DFT results

compound & symmetry & case & functional & computed band gap [eV] \\
\hline
ordered ZnSe$_{0.75}$Te$_{0.25}$ & I$\bar{4}$2m & - & r2SCAN & 1.73 \\
LaCoCd5 & P4/mmm & on the lattice of LaCoIn5 & PBEsol+SOC & 0.00 \\
In$_4$AlAs$_2$NSb$_2$ & Cm & - & HSE06 & 0.00 \\
La$_4$O$_4$TeS & Cmmm & (100) in-plane biaxial strain of +1.6% & HSE06 & 3.20 \\